Relaxed structures from a DFT study of these cases:
- an O vacancy with added H near the interface of SiO2 on the polar faces of GaN
- an O vacancy near the interface of SiO2 on the polar faces of GaN

They can include metastable forms and reference structures, such as a clean host or a free molecule. Learned potentials proposed many of the starting structures, and made any amorphous part.

A periodic cell (Ga79H7N75O72Si33, charge -2, net moment 1 μB), relaxed in r2SCAN:
266
Lattice="11.4786 0 0 -0.4415 11.4701 0 0.483 -0.349 25.1699" pbc="T T T"
N 2.274 8.869 0.398
N 8.421 7.246 0.509
N 4.58 11.139 0.591
N 9.356 4.213 0.677
N 6.229 4.91 0.73
N 3.197 5.755 0.704
N 0.086 6.501 0.698
N 5.38 8.041 0.676
N 1.867 0.476 0.821
N 0.992 3.495 0.828
N 10.69 9.592 0.799
N 7.704 10.379 0.813
N 10.297 1.214 0.878
N 7.181 1.953 0.874
N 4.094 2.756 0.954
Ga 1.852 7.087 1.248
Ga 10.232 7.766 1.247
Ga 4.043 9.376 1.21
Ga 3.701 0.913 1.333
Ga 7.993 5.463 1.266
Ga 7.168 8.585 1.334
Ga 1.01 10.108 1.308
Ga 6.745 0.145 1.378
Ga 8.96 2.46 1.422
Ga 2.742 4.022 1.437
Ga 11.1 4.763 1.355
Ga 4.974 6.228 1.366
Ga 0.547 1.728 1.48
Ga 5.867 3.214 1.519
Ga 9.437 10.916 1.478
N 8.05 5.532 3.242
N 1.885 7.082 3.219
N 10.238 7.814 3.224
N 4.078 9.353 3.195
N 6.746 0.159 3.324
N 3.672 0.927 3.3
N 11.134 4.758 3.302
N 4.977 6.29 3.295
N 7.178 8.575 3.268
N 1.01 10.104 3.257
N 0.575 1.716 3.39
N 8.944 2.475 3.362
N 5.866 3.228 3.421
N 2.758 4.014 3.357
N 9.407 10.883 3.392
Ga 1.907 0.416 3.949
Ga 3.205 5.813 3.942
Ga 0.109 6.561 3.896
Ga 8.498 7.298 3.937
Ga 5.401 8.086 3.918
Ga 2.337 8.848 3.92
Ga 10.731 9.579 3.944
Ga 4.536 11.117 3.949
Ga 10.281 1.209 4.011
Ga 7.189 1.938 4.011
Ga 4.082 2.714 3.994
Ga 0.99 3.51 3.992
Ga 9.365 4.274 3.965
Ga 6.307 5.034 3.982
Ga 7.627 10.356 3.972
N 1.903 0.429 5.882
N 10.291 1.211 5.937
N 7.187 1.959 5.934
N 4.094 2.734 5.925
N 1.002 3.509 5.91
N 9.373 4.281 5.903
N 6.309 5.045 5.916
N 3.232 5.816 5.873
N 0.127 6.57 5.851
N 8.508 7.316 5.888
N 5.429 8.09 5.869
N 2.353 8.863 5.862
N 10.745 9.603 5.884
N 7.637 10.369 5.909
N 4.55 11.133 5.892
Ga 2.77 4.039 6.536
Ga 11.151 4.784 6.529
Ga 1.902 7.081 6.515
Ga 10.276 7.833 6.54
Ga 9.415 10.88 6.545
Ga 6.754 0.174 6.575
Ga 3.66 0.935 6.553
Ga 0.598 1.712 6.56
Ga 8.954 2.486 6.561
Ga 5.872 3.258 6.567
Ga 8.059 5.546 6.6
Ga 4.99 6.319 6.579
Ga 7.187 8.592 6.567
Ga 4.116 9.354 6.563
Ga 1.031 10.129 6.554
N 2.771 4.061 8.449
N 1.923 7.088 8.434
N 6.773 0.19 8.509
N 3.668 0.951 8.479
N 0.626 1.72 8.488
N 8.956 2.487 8.479
N 5.883 3.276 8.502
N 11.154 4.782 8.453
N 5.01 6.325 8.524
N 10.274 7.849 8.488
N 7.202 8.608 8.511
N 4.141 9.359 8.496
N 1.051 10.15 8.495
N 9.442 10.892 8.474
N 8.052 5.547 8.554
Ga 10.321 1.233 9.101
Ga 4.082 2.769 9.061
Ga 1.022 3.522 9.134
Ga 0.167 6.565 9.052
Ga 10.776 9.641 9.133
Ga 1.93 0.456 9.228
Ga 7.194 1.988 9.164
Ga 9.403 4.255 9.151
Ga 3.234 5.824 9.171
Ga 8.501 7.333 9.178
Ga 5.451 8.098 9.241
Ga 2.371 8.854 9.155
Ga 7.683 10.395 9.158
Ga 4.55 11.154 9.153
Ga 6.28 5.037 9.263
N 4.042 2.815 10.938
N 10.344 1.245 10.982
N 1.008 3.558 11.047
N 0.173 6.584 10.955
N 7.178 2.005 11.109
N 9.402 4.227 11.069
N 3.25 5.842 11.08
N 2.39 8.848 11.05
N 10.821 9.619 11.11
N 7.745 10.415 11.082
N 4.562 11.198 11.075
N 1.973 0.463 11.227
N 8.526 7.329 11.172
N 5.506 8.1 11.194
N 6.26 5.011 11.28
Ga 10.338 7.821 11.441
Ga 11.174 4.822 11.643
Ga 6.795 0.191 11.685
Ga 3.778 1.081 11.709
Ga 8.994 2.43 11.738
Ga 5.756 3.16 11.743
Ga 9.53 10.957 11.695
Ga 2.755 4.071 11.754
Ga 8.088 5.483 11.774
Ga 1.916 7.09 11.791
Ga 1.134 10.105 11.835
Ga 0.577 1.772 11.861
Ga 4.933 6.359 11.936
Ga 7.248 8.682 11.868
Ga 4.126 9.401 11.856
O 4.843 2.089 13.232
H 2.769 3.996 13.279
H 1.752 6.973 13.298
O 10.61 -0.171 13.376
O 6.629 -0.107 13.435
O 11.064 5.395 13.361
O 8.96 1.927 13.486
O 8.38 5.297 13.535
O 1.388 9.726 13.591
O 7.435 9.014 13.66
O 4.753 6.464 13.772
Si 9.719 0.779 14.346
Si 9.786 5.349 14.313
Si 6.982 10.377 14.421
Si 4.918 2.428 14.838
O 6.082 3.588 14.903
Si 2.315 9.539 14.871
O 3.441 10.718 14.916
O 3.074 8.117 15.047
Si 3.88 6.712 15.104
O 8.231 11.215 15.059
O 9.894 4.084 15.304
O 2.773 5.508 15.276
O 9.774 6.688 15.273
O 3.5 2.97 15.426
O 10.62 1.524 15.488
O 5.934 10.127 15.648
O 0.911 3.468 15.735
O 5.36 1.179 15.772
Si 2.41 4.07 15.927
Si 4.644 11.052 15.945
Si 10.853 3.027 16.035
O 7.461 5.732 16.044
Si 6.811 4.23 16.2
O 1.435 9.776 16.204
Si 8.643 6.827 16.405
O 4.798 6.77 16.498
O 8.288 8.41 16.617
O 10.377 10.131 16.733
O 7.829 3.143 16.824
O 5.621 4.426 17.298
Si 8.995 9.637 17.42
Si 0.388 9.881 17.393
O 2.439 4.334 17.509
O 4.201 10.707 17.47
O 10.332 3.058 17.609
O 7.946 10.821 17.744
Si 5.302 5.937 17.806
O 9.185 6.37 17.872
Si 8.781 3.043 18.135
H 0.439 7.082 18.412
O 0.825 11.116 18.405
O 6.65 6.397 18.643
O 4.107 5.849 18.895
O 9.511 9.174 18.916
O 8.458 1.687 18.956
Si 2.906 4.76 18.967
Si 8.164 5.891 19.038
Si 4.42 11.044 19.028
Si 7.948 0.16 19.079
O 8.368 4.279 19.129
O 6.37 0.059 19.279
O 3.942 0.84 19.394
O 3.383 3.413 19.66
O 1.697 5.401 19.82
Si 0.969 6.843 19.754
O 4.023 9.745 19.938
Si 1.193 -0.059 20.002
O 2.054 7.978 20.128
Si 3.22 1.963 20.282
Si 9.523 10.017 20.31
O 1.662 1.462 20.351
O 8.586 6.565 20.447
O 8.174 10.901 20.375
O 10.716 11.097 20.475
O 11.23 6.79 20.835
Si 2.77 9.237 20.839
O 1.705 10.45 20.887
Si 9.767 7.233 21.326
O 9.639 8.844 21.406
O 3.97 2.178 21.691
O 5.317 0.013 22.339
O 3.134 8.806 22.37
Si 4.838 1.461 22.819
O 9.595 6.707 22.865
O 5.661 8.96 23.387
O 4.882 4.443 23.51
O 11.041 4.581 23.512
O 2.295 5.067 23.545
O 1.031 7.675 23.527
O 6.058 2.224 23.569
O 9.767 2.229 23.596
O 8.329 4.387 23.602
O 1.115 1.194 23.701
O 6.938 6.573 23.659
Si 2.243 8.695 23.738
O 7.768 -0.236 23.772
O 4.255 6.897 23.782
O 8.287 8.663 23.766
O 1.676 10.225 23.797
Ga 5.587 10.696 23.788
O 9.897 10.663 23.788
Ga 0.717 5.907 23.907
O 3.698 1.056 23.965
Si 9.765 3.77 24.025
Ga 6.579 4.002 23.964
Si 8.479 7.083 23.956
Ga 10.85 0.901 24.08
Si 3.748 5.378 24.085
Si 5.696 7.567 24.083
Si 2.308 0.292 24.238
Si 8.43 10.188 24.215
H 7.63 1.574 25.019
H 1.488 3.103 24.974
H 11.119 9.354 24.952
H 4.649 2.44 25.11

A periodic cell (Ga79H7N75O72Si33, charge -1), relaxed in r2SCAN:
266
Lattice="11.4786 0 0 -0.4415 11.4701 0 0.483 -0.349 25.1699" pbc="T T T"
N 2.218 8.871 0.399
N 8.36 7.249 0.51
N 4.509 11.131 0.599
N 9.281 4.209 0.691
N 6.16 4.901 0.738
N 3.127 5.748 0.71
N 0.018 6.501 0.689
N 5.319 8.024 0.687
N 1.805 0.477 0.801
N 0.917 3.49 0.832
N 10.627 9.588 0.797
N 7.633 10.358 0.8
N 10.223 1.208 0.888
N 7.108 1.943 0.885
N 4.019 2.747 0.96
Ga 1.78 7.083 1.238
Ga 10.165 7.762 1.239
Ga 3.977 9.363 1.207
Ga 3.629 0.905 1.336
Ga 11.028 4.762 1.346
Ga 7.92 5.462 1.265
Ga 7.1 8.571 1.336
Ga 0.946 10.109 1.293
Ga 6.68 0.13 1.372
Ga 8.886 2.454 1.424
Ga 2.666 4.015 1.436
Ga 4.901 6.215 1.369
Ga 0.478 1.719 1.473
Ga 5.792 3.205 1.52
Ga 9.362 10.906 1.469
N 1.796 7.068 3.225
N 10.149 7.802 3.225
N 3.991 9.339 3.203
N 6.66 0.146 3.329
N 3.583 0.916 3.31
N 11.047 4.748 3.305
N 7.96 5.523 3.253
N 4.886 6.275 3.304
N 7.088 8.562 3.278
N 0.923 10.096 3.256
N 0.488 1.702 3.393
N 8.854 2.464 3.372
N 5.775 3.216 3.43
N 2.668 4.001 3.364
N 9.315 10.868 3.392
Ga 1.816 0.404 3.948
Ga 3.114 5.797 3.945
Ga 0.017 6.549 3.89
Ga 8.41 7.288 3.938
Ga 5.309 8.069 3.917
Ga 2.246 8.834 3.914
Ga 10.64 9.565 3.929
Ga 4.447 11.103 3.941
Ga 10.19 1.194 4.001
Ga 7.097 1.926 4.008
Ga 3.99 2.704 3.994
Ga 0.899 3.498 3.99
Ga 9.277 4.263 3.961
Ga 6.215 5.023 3.984
Ga 7.536 10.341 3.971
N 1.797 0.414 5.896
N 10.181 1.187 5.94
N 7.078 1.946 5.943
N 3.987 2.72 5.938
N 0.897 3.489 5.921
N 9.269 4.265 5.912
N 6.197 5.034 5.93
N 3.126 5.79 5.889
N 0.014 6.552 5.859
N 8.403 7.304 5.902
N 5.316 8.067 5.881
N 2.242 8.841 5.873
N 10.635 9.582 5.881
N 7.525 10.348 5.923
N 4.444 11.116 5.896
Ga 3.559 0.922 6.543
Ga 11.047 4.766 6.528
Ga 1.789 7.048 6.504
Ga 10.168 7.819 6.546
Ga 4.009 9.338 6.549
Ga 0.91 10.108 6.535
Ga 9.307 10.854 6.532
Ga 6.644 0.161 6.567
Ga 0.48 1.695 6.554
Ga 8.847 2.468 6.55
Ga 5.762 3.247 6.567
Ga 2.659 4.017 6.551
Ga 7.949 5.532 6.591
Ga 4.875 6.3 6.597
Ga 7.069 8.567 6.568
N 1.791 7.037 8.432
N 6.645 0.179 8.519
N 3.559 0.936 8.486
N 0.48 1.688 8.501
N 8.839 2.465 8.481
N 5.757 3.269 8.515
N 2.642 4.028 8.484
N 11.044 4.756 8.465
N 7.928 5.532 8.55
N 10.151 7.841 8.521
N 7.053 8.571 8.53
N 4.01 9.346 8.501
N 0.904 10.125 8.494
N 9.311 10.848 8.479
N 4.874 6.305 8.571
Ga 10.167 1.179 9.088
Ga 7.073 1.988 9.149
Ga 3.969 2.754 9.084
Ga 0.891 3.483 9.145
Ga 9.282 4.248 9.123
Ga 0.032 6.542 9.065
Ga 2.223 8.81 9.07
Ga 7.543 10.36 9.124
Ga 4.43 11.135 9.141
Ga 1.813 0.431 9.166
Ga 3.097 5.789 9.204
Ga 8.374 7.309 9.183
Ga 10.643 9.623 9.17
Ga 6.169 5.022 9.281
Ga 5.299 8.082 9.259
N 10.151 1.152 10.996
N 3.934 2.795 10.978
N 9.277 4.234 11.032
N 0.016 6.548 10.976
N 2.207 8.78 10.95
N 7.573 10.368 11.046
N 7.059 2.009 11.101
N 0.856 3.452 11.092
N 3.085 5.791 11.142
N 4.425 11.161 11.117
N 1.87 0.443 11.159
N 8.372 7.313 11.178
N 6.146 5.007 11.315
N 5.279 8.126 11.28
N 10.691 9.627 11.294
Ga 10.188 7.788 11.532
Ga 6.669 0.195 11.632
Ga 11.036 4.769 11.649
Ga 3.646 1.064 11.687
Ga 0.429 1.653 11.696
Ga 8.862 2.465 11.688
Ga 3.85 9.406 11.729
Ga 9.294 10.904 11.743
Ga 5.647 3.158 11.806
Ga 2.61 4.007 11.81
Ga 7.983 5.468 11.818
Ga 1.74 7.052 11.794
Ga 7.085 8.644 11.846
Ga 1.095 10.109 11.788
Ga 4.794 6.317 11.971
O 2.531 9.946 13.199
O 4.851 2.175 13.314
H 2.585 3.859 13.332
H 1.589 7.203 13.308
O 6.824 0.105 13.407
O 11.597 0.99 13.378
O 11.104 5.251 13.387
O 9.229 2.296 13.459
O 8.429 5.29 13.549
O 7.398 9.066 13.604
O 4.742 6.476 13.797
O 8.941 11.169 13.886
Si 10.186 1.199 14.141
Si 7.347 10.568 14.186
Si 9.828 5.339 14.347
Si 2.821 9.639 14.81
Si 4.99 2.497 14.926
O 6.175 3.636 14.979
O 4.241 10.377 14.995
O 3.065 8.075 15.095
Si 3.907 6.685 15.166
O 9.835 6.738 15.22
O 2.797 5.491 15.288
O 9.959 4.191 15.47
O 3.575 3.01 15.551
O 10.483 1.615 15.671
O 1.616 10.244 15.681
O 6.768 10.672 15.699
O 5.457 1.244 15.84
O 0.961 3.441 15.855
Si 2.449 4.089 16.029
Si 5.226 11.119 16.032
O 7.564 5.774 16.075
Si 10.884 3.11 16.21
Si 6.923 4.271 16.276
Si 8.774 6.855 16.43
O 4.863 6.78 16.521
O 10.645 10.059 16.624
O 8.488 8.447 16.679
O 7.919 3.176 16.933
Si 0.779 9.79 17.07
O 5.735 4.482 17.365
Si 9.328 9.621 17.456
O 4.8 10.621 17.509
O 2.463 4.476 17.583
O 10.407 3.143 17.778
O 8.375 10.889 17.826
Si 5.422 5.997 17.853
O 9.315 6.336 17.876
O 1.143 10.995 18.195
Si 8.844 3.085 18.273
H 0.576 6.857 18.566
O 6.781 6.488 18.655
O 4.241 5.9 18.95
O 9.848 9.11 18.922
Si 3.098 4.748 19.023
O 8.563 1.714 19.081
Si 8.285 5.952 19.073
Si 4.784 10.918 19.105
Si 8.273 0.124 19.191
O 8.412 4.335 19.237
O 4.329 0.76 19.364
O 6.728 -0.151 19.48
O 3.727 3.347 19.452
Si 1.496 -0.104 19.767
Si 1.143 6.698 19.904
O 4.249 9.611 19.937
O 1.947 1.438 20.041
O 1.958 5.295 20.027
Si 3.502 1.917 20.122
O 2.166 7.918 20.195
Si 9.886 9.976 20.304
O 11.043 11.093 20.317
O 8.754 6.667 20.445
O 8.552 10.868 20.453
Si 2.939 9.189 20.826
O 1.979 10.475 20.752
O 11.4 6.604 20.995
Si 9.957 7.21 21.383
O 10.028 8.827 21.427
O 4.058 2.193 21.608
O 5.256 -0.006 22.36
O 3.175 8.818 22.402
Si 4.811 1.464 22.809
O 9.627 6.706 22.907
O 5.653 8.95 23.415
O 4.822 4.412 23.528
O 11.005 4.545 23.543
O 2.241 5.065 23.546
O 1.017 7.678 23.518
O 6.029 2.206 23.589
O 9.677 2.222 23.617
O 8.278 4.403 23.609
O 1.04 1.202 23.703
O 6.912 6.574 23.657
Si 2.218 8.709 23.722
O 8.282 8.662 23.707
O 7.711 -0.237 23.778
O 4.226 6.875 23.784
O 1.646 10.239 23.762
Ga 5.532 10.685 23.802
O 9.846 10.666 23.797
O 3.617 1.113 23.918
Ga 0.661 5.909 23.884
Si 8.455 7.084 23.943
Si 9.703 3.765 24.036
Ga 6.529 3.989 23.965
Ga 10.78 0.906 24.084
Si 3.693 5.365 24.086
Si 5.661 7.549 24.09
Si 2.252 0.309 24.209
Si 8.375 10.18 24.197
H 11.051 9.351 24.949
H 7.555 1.567 25.029
H 1.413 3.099 24.977
H 4.566 2.43 25.115

A periodic cell (Ga79H7N75O72Si33, charge +1), relaxed in r2SCAN:
266
Lattice="11.4786 0 0 -0.4415 11.4701 0 0.483 -0.349 25.1699" pbc="T T T"
N 2.243 8.766 0.322
N 8.4 7.186 0.508
N 9.346 4.162 0.645
N 0.086 6.475 0.593
N 4.553 11.069 0.57
N 6.213 4.836 0.723
N 3.204 5.688 0.67
N 5.361 7.962 0.664
N 1.833 0.368 0.766
N 0.973 3.424 0.8
N 10.652 9.519 0.785
N 7.672 10.316 0.82
N 10.275 1.157 0.869
N 7.159 1.891 0.881
N 4.058 2.667 0.926
Ga 1.858 7.004 1.228
Ga 10.192 7.703 1.229
Ga 4.042 9.308 1.192
Ga 3.659 0.828 1.304
Ga 11.085 4.701 1.32
Ga 7.972 5.397 1.255
Ga 7.142 8.524 1.333
Ga 0.973 10.019 1.271
Ga 6.714 0.082 1.374
Ga 8.941 2.403 1.41
Ga 2.728 3.947 1.405
Ga 4.97 6.157 1.365
Ga 0.534 1.645 1.454
Ga 5.83 3.139 1.509
Ga 9.405 10.86 1.474
N 8.014 5.465 3.234
N 1.854 7.009 3.196
N 10.209 7.737 3.203
N 4.042 9.283 3.183
N 0.978 10.027 3.232
N 6.705 0.093 3.328
N 3.627 0.856 3.288
N 2.725 3.947 3.332
N 11.108 4.702 3.266
N 4.944 6.223 3.294
N 7.141 8.509 3.271
N 0.545 1.643 3.375
N 8.911 2.414 3.358
N 5.82 3.161 3.417
N 9.371 10.816 3.391
Ga 1.868 0.34 3.94
Ga 9.335 4.214 3.945
Ga 3.175 5.734 3.933
Ga 0.077 6.493 3.888
Ga 8.462 7.23 3.924
Ga 5.365 8.017 3.917
Ga 2.302 8.78 3.904
Ga 10.696 9.508 3.919
Ga 4.494 11.053 3.94
Ga 10.246 1.144 4
Ga 7.147 1.876 3.998
Ga 4.037 2.644 3.985
Ga 0.96 3.443 3.966
Ga 6.271 4.963 3.976
Ga 7.589 10.292 3.967
N 1.85 0.355 5.893
N 10.237 1.143 5.942
N 7.127 1.899 5.931
N 4.032 2.669 5.933
N 0.956 3.443 5.896
N 9.33 4.227 5.891
N 6.26 4.98 5.919
N 3.187 5.734 5.875
N 0.085 6.5 5.851
N 8.462 7.255 5.882
N 5.38 8.023 5.882
N 2.308 8.798 5.86
N 10.7 9.53 5.868
N 7.589 10.303 5.916
N 4.499 11.068 5.903
Ga 3.607 0.873 6.548
Ga 0.544 1.654 6.54
Ga 8.893 2.435 6.53
Ga 11.106 4.709 6.52
Ga 1.868 7.009 6.494
Ga 10.226 7.768 6.528
Ga 0.969 10.05 6.546
Ga 9.372 10.798 6.531
Ga 6.71 0.113 6.563
Ga 5.81 3.196 6.56
Ga 2.708 3.968 6.555
Ga 8.009 5.489 6.589
Ga 4.94 6.247 6.579
Ga 7.144 8.525 6.565
Ga 4.069 9.287 6.557
N 1.895 7.02 8.418
N 6.72 0.134 8.521
N 3.6 0.889 8.505
N 0.548 1.66 8.49
N 8.87 2.449 8.457
N 5.793 3.222 8.509
N 2.681 3.989 8.501
N 11.101 4.701 8.459
N 4.947 6.255 8.546
N 10.219 7.782 8.482
N 7.155 8.543 8.529
N 4.087 9.297 8.529
N 0.968 10.062 8.516
N 9.393 10.795 8.479
N 7.986 5.501 8.55
Ga 10.214 1.163 9.006
Ga 0.122 6.506 8.992
Ga 7.114 1.952 9.149
Ga 4.012 2.718 9.096
Ga 9.329 4.219 9.128
Ga 2.294 8.775 9.122
Ga 4.506 11.107 9.111
Ga 1.836 0.376 9.171
Ga 0.933 3.443 9.185
Ga 3.174 5.752 9.201
Ga 8.467 7.272 9.21
Ga 5.42 8.014 9.215
Ga 10.703 9.528 9.199
Ga 7.631 10.331 9.158
Ga 6.227 4.972 9.273
N 10.173 1.185 10.882
N 0.196 6.52 10.853
N 3.95 2.739 11.004
N 7.073 1.984 11.097
N 9.315 4.229 11.063
N 3.192 5.748 11.135
N 2.329 8.789 11.061
N 7.696 10.378 11.101
N 4.493 11.134 11.116
N 1.839 0.39 11.19
N 0.863 3.423 11.201
N 8.471 7.281 11.192
N 5.452 8.058 11.241
N 6.187 4.961 11.287
N 10.752 9.491 11.268
Ga 4.074 9.322 11.498
Ga 3.625 0.985 11.586
Ga 11.071 4.841 11.598
Ga 6.761 0.179 11.682
Ga 0.378 1.581 11.709
Ga 8.879 2.439 11.657
Ga 10.319 7.588 11.674
Ga 9.498 10.921 11.672
Ga 5.673 3.138 11.85
Ga 7.989 5.461 11.82
Ga 1.856 6.999 11.791
Ga 2.668 3.984 11.857
Ga 7.241 8.643 11.908
Ga 1.07 10.039 11.889
Ga 4.887 6.274 11.99
O 10.645 6.06 13.046
O 11.049 0.466 13.176
H 1.658 7.043 13.306
O 6.715 0.026 13.448
O 9.058 2.179 13.438
O 4.872 2.42 13.41
H 2.585 3.955 13.389
O 8.212 5.39 13.616
O 1.669 9.983 13.595
O 7.42 9.084 13.679
O 4.812 6.438 13.814
Si 9.924 1.095 14.248
Si 9.646 5.663 14.279
Si 7.153 10.529 14.384
O 8.602 11.264 14.683
O 3.307 8.277 14.862
Si 2.544 9.697 14.91
O 3.695 10.852 14.948
Si 4.986 2.746 15.007
O 6.114 3.927 15.045
O 10.208 4.386 15.069
Si 4.003 6.844 15.157
O 9.738 6.96 15.253
O 10.675 1.839 15.477
O 2.831 5.74 15.453
O 6.245 10.473 15.734
O 5.486 1.439 15.828
O 3.624 3.266 15.763
O 1.061 3.687 15.927
Si 5.311 -0.167 15.976
Si 10.965 3.344 16.037
O 7.52 6.062 16.14
Si 2.505 4.36 16.236
H 1.405 0.724 16.339
Si 6.875 4.556 16.31
O 1.659 9.765 16.266
Si 8.718 7.149 16.479
O 4.896 7.003 16.552
O 8.515 8.756 16.66
O 10.656 10.432 16.705
O 7.955 3.468 16.819
Si 0.721 10.889 16.957
O 5.745 4.722 17.474
Si 9.314 9.936 17.452
O 4.386 10.933 17.478
O 10.402 3.433 17.571
O 8.306 11.172 17.723
O 2.389 4.784 17.812
Si 5.408 6.249 17.916
O 9.295 6.664 17.917
Si 8.873 3.354 18.152
O 1.086 11.016 18.547
O 6.766 6.75 18.705
O 9.822 9.444 18.927
Si 5.088 -0.154 19.017
O 8.614 1.988 18.97
O 4.231 6.214 19.029
Si 8.202 0.427 19.069
O 8.438 4.571 19.149
Si 8.264 6.183 19.077
O 6.626 0.241 19.232
Si 3.041 5.136 19.248
O 4.218 1.161 19.36
O 3.569 3.727 19.787
O 4.213 10.02 19.93
Si 1.418 0.147 20.045
O 1.817 1.722 20.14
Si 3.38 2.21 20.248
Si 9.76 10.234 20.346
O 2.086 5.79 20.428
O 2.124 8.393 20.413
O 8.437 11.162 20.358
O 8.697 6.809 20.498
O 11.423 -0.201 20.598
O 11.338 6.972 20.917
Si 3.034 9.645 20.953
Si 1.445 7.112 21.081
O 2.037 10.906 21.06
Si 9.863 7.43 21.401
O 9.787 9.041 21.445
O 3.972 2.241 21.746
O 5.422 0.036 22.259
O 3.421 9.122 22.461
Si 4.821 1.413 22.807
O 9.7 6.788 22.91
O 1.522 7.386 22.866
O 4.963 4.512 23.427
O 11.032 4.482 23.425
O 5.745 8.926 23.414
O 2.343 4.92 23.532
O 1.094 1.064 23.646
O 9.732 2.162 23.584
O 8.332 4.362 23.57
O 6.954 6.532 23.639
O 5.968 2.188 23.66
O 4.212 6.908 23.741
Si 2.438 8.637 23.662
Ga 5.589 10.673 23.745
O 7.768 -0.253 23.791
O 8.285 8.626 23.759
O 1.531 10.008 23.784
O 9.887 10.599 23.821
O 3.68 0.817 23.879
Ga 0.758 5.709 23.883
Si 9.745 3.703 23.992
Ga 6.591 3.952 23.956
Si 8.49 7.051 23.954
Ga 10.827 0.843 24.065
Si 3.784 5.337 24.055
Si 5.709 7.518 24.066
Si 2.257 0.118 24.168
Si 8.408 10.145 24.225
H 1.484 3.007 24.948
H 11.057 9.332 24.945
H 7.608 1.503 25.025
H 4.666 2.35 25.084
